First-principles data

Compound  Symmetry  Case  Functional  Hill shear modulus [GPa]  Hill-averaged Young's modulus [GPa]  Elastic stiffness coefficient c$_{11}$ [GPa]  Elastic stiffness coefficient c$_{12}$ [GPa]  Elastic stiffness coefficient c$_{13}$ [GPa]
Ba2TlVO6  R-3  on the lattice of Ba2TlNbO6  r2SCAN meta-GGA  49.23  126.8  165.8  67.18  63.54